DFT results

TaSiC2 [P-4m2], P substituting for C, 1 in 16
functional: GGA-PBEsol
density of states within about 0.4 eV of the Fermi energy: 0.451 states/eV per atom

Ni3Fe [I4/mmm, tetragonal], Zn substitutional on Fe, Zn doping level: 12.5%
functional: GGA-PBE
density of states within about 0.4 eV of the Fermi energy: 1.017 states/eV per atom
spin polarization around the Fermi energy: -56.65 %
net spin magnetisation per cell: 33.15 Bohr magnetons
largest single-site spin moment (m_max): 2.820 Bohr magnetons

NiAs-type AuSn
functional: GGA-PBE
density of states within about 0.4 eV of the Fermi energy: 0.350 states/eV per atom

SrPd2As2 [I4/mmm, tetragonal], Ag substitutional on Pd, Ag doping level: 10%
functional: WC
density of states within about 0.4 eV of the Fermi energy: 0.395 states/eV per atom

ZrTi4N5 [R-3m, rhombohedral], neutral interstitial N, 40-atom supercell
functional: r2SCAN+D3(BJ)-ATM
density of states within about 0.4 eV of the Fermi energy: 0.369 states/eV per atom

SrLiSn [P63/mmc, hexagonal], In substitutional on Sn, In doping level: 8.33%
functional: GGA-PBEsol
density of states within about 0.4 eV of the Fermi energy: 0.251 states/eV per atom

TaNb3S8 [P2/m, monoclinic], neutral vacancy on the S sublattice (site 1 of 4), 24-atom supercell
functional: PBE+D3(BJ)
density of states within about 0.4 eV of the Fermi energy: 0.489 states/eV per atom

Sn2Si4C5Ge [Cm, monoclinic]
functional: SCAN
density of states within about 0.4 eV of the Fermi energy: 0.100 states/eV per atom

Hf3Si3P8 [Imm2], neutral P vacancy (site 3 of 4), 28-atom cell
functional: GGA-PBEsol
density of states within about 0.4 eV of the Fermi energy: 0.351 states/eV per atom

TiSi2 [C2/c, monoclinic], Al substitutional on Si (12-fold site), substituted fraction x = 1/20
functional: GGA-PBE
density of states within about 0.4 eV of the Fermi energy: 0.277 states/eV per atom

Fe4CoNi3 [Cmmm, orthorhombic], Pt substitutional on Ni (site 3 of 3), Pt doping level: 16.7%
functional: DFT-LDA
density of states within about 0.4 eV of the Fermi energy: 1.266 states/eV per atom
spin polarization around the Fermi energy: 1.33 %
net spin magnetisation per cell: 24.81 Bohr magnetons
largest single-site spin moment (m_max): 2.369 Bohr magnetons

cubic LuH2
functional: r²SCAN
density of states within about 0.4 eV of the Fermi energy: 0.183 states/eV per atom